With transition-state theory with Eckart tunneling on r2SCAN-D4//ωB97X-D3(BJ), we obtain for the gas-phase abstraction TiCpCl3 + GeH3 → TiCpCl2 + GeH3Cl (remark: not checked against measurements) a base-10 logarithm of the limiting high-pressure rate constant k<sub>∞</sub> in cm³ molecule⁻¹ s⁻¹ at 100 °C of -13.4, a base-10 logarithm of the limiting high-pressure rate constant k<sub>∞</sub> in cm³ molecule⁻¹ s⁻¹ at 200 °C of -13.6, a base-10 logarithm of the limiting high-pressure rate constant k<sub>∞</sub> in cm³ molecule⁻¹ s⁻¹ at 300 °C of -13.7 and a base-10 logarithm of the limiting high-pressure rate constant k<sub>∞</sub> in cm³ molecule⁻¹ s⁻¹ at 400 °C of -13.7. Calculations on N on O's site with added F near the interface of amorphous SiO2 on amorphous InGaZnO4 (6.5 Å into the amorphous InGaZnO4 from interface 1) with HSE06 hybrid DFT (remark: one site in one model; this method missed its lab check) yield an A<sub>iso</sub>(14N) of the atom with the highest spin population, q = +5 of 136.5 MHz. With ωB97M-V/C-PCM//B3LYP-D4, we obtain for the oxidative attack of Br<sub>2</sub> on the Cd–Se bond of the Cd(OH)(H<sub>2</sub>O)<sub>2</sub>–SeH cluster model of CdSe in water (3 additional explicit water molecules, 1 M etchant, stepwise oxidation) (remark: this method missed its lab check; a structure keeps a stray imaginary mode; includes the metal's uptake of water; the metal may hold too few waters) a Gibbs energy of I1 relative to the free reactants, with the bond whole and no new non-water group on the metal, at 25 °C of -63.3 kJ/mol. With DD-r2SCAN, we obtain for a Ni atom occupying a Si lattice site in Si<sub>2</sub>N<sub>2</sub>O (Cmc2<sub>1</sub>, no. 36) (total spin moment of 5 μB in the +1 charge state and 4 μB in the 0 charge state) (remark: the spin is unsure; such values missed their lab check) a relaxation energy in charge state +1, from the equilibrium geometry of charge state 0 of 0.92 eV, a Huang–Rhys S of the final charge state +1 after a vertical transition at the geometry of charge state 0 of 17, an effective harmonic phonon energy of the q = +1 potential energy curve in the +1/0 configuration coordinate diagram of 45 meV, a relaxation energy in charge state 0, from the equilibrium geometry of charge state +1 of 1.09 eV, a Huang–Rhys S of the final charge state 0 after a vertical transition at the geometry of charge state +1 of 18 and an effective harmonic phonon energy of the q = 0 potential energy curve in the +1/0 configuration coordinate diagram of 52 meV. With DFT (PBEsol), we obtain for Hf<sub>0.5</sub>Zr<sub>0.5</sub>O<sub>2</sub> in the orthorhombic Pbcn structure with 3.12% Ge and 3.12% Ti substitution on the cation sublattice (zero stress, one Hf<sub>15</sub>Zr<sub>15</sub>GeTiO<sub>64</sub> special quasirandom structure (SQS)) (remark: not checked against measurements) an energy relative to the polar orthorhombic Pca2_1 phase of 55.7 meV per formula unit. Calculations on interstitial Se in zinc-blende ZnSe (F-43m) (net spin 1 μB at charge +1 and 0 μB at charge 0) with r2SCAN meta-GGA (remark: from an extrapolated curve; such values missed their lab check) yield a relaxation energy in charge state +1, from the equilibrium geometry of charge state 0 of 0.25 eV and a Huang–Rhys S of the final charge state +1 after a vertical transition at the geometry of charge state 0 of 19. With RPBE//r2SCAN+rVV10, we obtain for the etch reaction MnCl2(s) + CH3SH(g) → MnCl(SCH3)(g) + HCl(g) of MnCl<sub>2</sub> in its bulk form (R-3m) (remark: only r2SCAN+rVV10 has a lab check's verdict) an overall reaction energy per atom removed of 1.53 eV. With r2SCAN meta-GGA, we obtain for a Ga dangling bond (backed by three N) with Si in place of the Ga near the interface of Si3N4 on the polar faces of Al0.25Ga0.75N (0.6 Å into the Al0.25Ga0.75N from interface 1, the metal face, (0001), of Al0.25Ga0.75N against Si3N4) (remark: one site in one model; the same calculation in HSE06 missed its lab check) a Fermi level position above the Al<sub>0.25</sub>Ga<sub>0.75</sub>N VBM where the stable charge state changes between +1 and 0 of 1.97 eV. With LC-ωPBE-D3(BJ)/SMD//B3LYP-D4, we obtain for the aqueous cleavage of the Sn-O bond of Sn(CH3)2(OH)-OSn(OH)2CH3 (a cluster model of a tin-oxo resist) by OH⁻ (3 further explicit waters, etchant at 1 mol/L, hydrolysis) (remark: this method missed its lab check; no saddle was found, so a constrained structure stands in for it; includes the metal's uptake of water; the metal may hold too few waters; forms with a further bridge, which can be much lower, were left out) a Gibbs free energy of activation for Sn–O bond cleavage at 25 °C relative to the separated reactants of -9.1 kJ/mol. Calculations on an O atom (of a hydroxyl; neighbours Ga at 1.86 Å (which has 5 O), In at 2.11 Å (6 O); H at 1.015 Å; 1.01 Å from the defect) at interstitial H (charge +1; as a hydroxyl; nearest metals Ga at 2.3 Å, In at 2.7 Å, In at 2.7 Å, In at 2.9 Å and In at 2.9 Å) in amorphous In-Ga-Zn-O (In:Ga:Zn = 3:1:2) (spectrum broadened by 1 eV, photon energies calibrated using the experimental ZnO peak) with LAK with a full core hole on r2SCAN geometries (remark: such values missed their lab check; a learned potential made the glass; includes a lasting rearrangement of the glass) yield an O K-edge absorption threshold (taken at a cross-section of 0.25 Mb) of 533.57 eV, a center of mass of the O K-edge XAS spectrum between 528 and 548 eV of 540.23 eV and a X-ray energy at which the O K-edge absorption has its only peak of 539.9 eV. Calculations on Ru on Al's site in wurtzite AlN (P63mc) (charge +2, spin 1/2, about Cs symmetry, nucleus: Al with 4 N at 1.86 to 1.96 Å, 3.18 Å from the atom with the most spin, mean of 2 alike) with HSE06 hybrid DFT (remark: the isotropic part lacks core polarization) yield an a<sub>iso</sub>(²⁷Al) of 14.5 MHz and an axial part b of the aluminum-27 hyperfine interaction (A∥ = A<sub>iso</sub> + 2b) of 2.24 MHz. With rev-vdW-DF2, we obtain for COOH adsorbed on Rh(111) precovered with 1.9 (MeCp) per nm² (1.57 nm² cell) (remark: this method missed its lab check on clean surfaces) an energy of formation from H<sub>2</sub>O(g), CH<sub>4</sub>(g) and H<sub>2</sub>(g) of 1.05 eV. With r2SCAN meta-GGA, we obtain for N on Si's site with added H near the SiO<sub>2</sub>/Si(001) interface, model 2 (0.8 Å from interface 1 on the amorphous SiO<sub>2</sub> side) (remark: one site in one model; includes a wider rearrangement of the stack; its depth differs with its charge; not checked against measurements) an E<sub>b</sub> (relative to H_i at 7.0 Å depth in Si, E<sub>F</sub> = E<sub>C</sub> of Si, positive if bound) of 3.07 eV. With r2SCAN + one-dimensional multiphonon theory with HSE06 coupling, we obtain for the S-vacancy pair (S<sub>O</sub>–Va<sub>O</sub>) in ZnO (total spin moment of 1 μB in the +1 charge state and 0 μB in the 0 charge state) (remark: one charge is never the lowest (negative U); near or past the s-wave limit, so it only shows fast capture; such values missed their lab check badly, and real capture can be far faster) a direct multiphonon electron capture cross-section at 300 K, charge state +1 of 2.4e-12 cm². With RPBE//rev-vdW-DF2, we obtain for N<sub>2</sub>O* → NO* + N* on Mo(110) precovered with 4.5 N(CH<sub>3</sub>)<sub>2</sub>/nm² (slab area 1.12 × 10⁻¹⁴ cm² per cell) (remark: not checked against measurements; an adsorbed state may be short-lived; it may split as it lands; the layer rearranges into a higher form than its reference, and a lower one may exist) a reaction energy at infinite separation of the adsorbed species of -2.18 eV. Calculations on the gas-phase ligand exchange NiH(tmeda)Cl + AlH3 → NiH2(tmeda) + AlH2Cl (tmeda: tetramethylethylenediamine) with collision-limit rate theory on PBE0-D3(BJ)//ωB97X-D3(BJ) (remark: not checked against measurements; no saddle was found, and the real rate may be far lower; a ground state's spin is unsure; needs a change of spin, so may be far slower; the pair may be trapped as a complex) yield a decadic logarithm of an upper limit on the high-pressure rate constant k<sub>∞</sub> (cm³ molecule⁻¹ s⁻¹) on the triplet potential energy surface at 100 °C of -9.4, a decadic logarithm of an upper limit on the high-pressure rate constant k<sub>∞</sub> (cm³ molecule⁻¹ s⁻¹) on the triplet potential energy surface at 200 °C of -9.4, a decadic logarithm of an upper limit on the high-pressure rate constant k<sub>∞</sub> (cm³ molecule⁻¹ s⁻¹) on the triplet potential energy surface at 300 °C of -9.4 and a decadic logarithm of an upper limit on the high-pressure rate constant k<sub>∞</sub> (cm³ molecule⁻¹ s⁻¹) on the triplet potential energy surface at 400 °C of -9.4. With r2SCAN+rVV10, we obtain for O/Si<sub>0.5</sub>Ge<sub>0.5</sub>(100)-p(2×2) (buckled dimers) at 3.3 O nm⁻², from the clean surface (periodic surface cell, 1.23 nm² in area) (remark: a rebuilt layer, which a real surface needn't reach; one random arrangement of the alloy) a mean net atomic charge (Bader) before modification, surface Si that gains 1 added O neighbours of 0.15 e, a Q<sub>Bader</sub> (mean, after modification) of surface Si bonded to 1 added O of 0.92 e, an average length of intact back bonds to Ge and Si before modification, for surface Si that bonds to 1 added O of 2.400 angstrom and an average length of intact back bonds to Ge and Si after modification, for surface Si bonded to 1 added O of 2.382 angstrom. With rev-vdW-DF2//r2SCAN+rVV10, we obtain for the reaction Te (adatom) + As (top layer) → Te (top layer) + As (adatom) (an adatom's exchange into the top layer) on bare InAs(110) surface (slab model with a 1.57 nm² lateral cell) (remark: not checked against measurements) a net energy change on reaction, ΔE of 0.06 eV. Calculations on the dissociation of adsorbed CH<sub>3</sub>CH<sub>2</sub>OH into adsorbed CH<sub>3</sub>CHOH and H on the Ru(0001) surface precovered with 1.9 MeCp ligands per nm² (slab area 1.59 × 10⁻¹⁴ cm² per cell) with RPBE//rev-vdW-DF2 (remark: any barrier to entering the layer is left out) yield a transition-state energy referenced to the vapour-phase reactant of 1.18 eV. Calculations on the reaction O-H* + Mn(iPr-amd)2 → O-Mn(iPr-amd)* + HiPr-amd (first ligand exchange; iPr-amd = N,N'-diisopropylacetamidinato) on hydroxylated α-cristobalite SiO<sub>2</sub>(101) with 4.9 single silanols per nm² (slab model with a 1.63 nm² lateral cell) with RPBE//r2SCAN+rVV10 (remark: not checked against measurements) yield a pre-reaction adsorption energy, negative when bound of 0.63 eV. Calculations on the aqueous cleavage of the Si-H bond of SiH2(GeH3)-H (a cluster model of SiGe) by water (helped by H3PO4) (3 further explicit waters, etchant at 1 mol/L, direct path with no adduct) with PBE0-D3(BJ)/SMD//B3LYP-D4 (remark: this method missed its lab check; the change with temperature is unreliable) yield a log10(k<sub>Eyring</sub>/s⁻¹) per bond at 80 °C with 1 mol/L etchant of -7.4 and a log10(k<sub>Eyring</sub>/s⁻¹) per bond at 160 °C with 1 mol/L etchant of -5.4. With r2SCAN+rVV10, we obtain for wurtzite AlN with Ca on 8.33% of the cation sites and Zr on 8.33% of the cation sites ((0001) film at +1% biaxial strain, one quasi-random Al40Ca4Zr4N48 cell, lowest unconstrained path found for polarization reversal in 48 formula units) (remark: not checked against measurements) a ferroelectric switching barrier of 67.5 meV per formula unit. With r2SCAN ΔSCF on r2SCAN+rVV10 geometries, we obtain for a Si atom (in F3Si; bonded to 3 F, and to O of the surface) of reacted SiF4 (split into F3Si (on Hf and O) and F (on Hf)) on monoclinic HfO<sub>2</sub>(001) after fluorination, with 7.6 F atoms/nm² in bridge sites (surface coverage 0.95 nm⁻²) (remark: its lab check passed, but had no case like this; one of several forms of this termination; the surface is metastable, as it has a lower form; other products may be lower) a Si 2p3/2 binding energy (referenced to the vacuum level of the adsorbate-free surface, calibrated to one measured line) of 110.33 eV. With B3LYP-D4/C-PCM, we obtain for Si–O bond breaking by H2O in the presence of assisting H<sub>3</sub>PO<sub>4</sub> in aqueous solution for Si(C<sub>6</sub>H<sub>5</sub>)(OH)<sub>2</sub>–OSiH<sub>3</sub>, a cluster model of a low-k film or silane monolayer (3 added explicit waters, c(etchant) = 1 mol/L, along the associative path) (remark: this method missed its lab check) a free-energy increase ΔG at 25 °C between the two states identified by ωB97M-V as setting the barrier of 86.8 kJ/mol.